Computed values

With DFT-HSE06, we obtain for KNaSO4 (No. 9) a computed E_g^dir of 7.12 eV.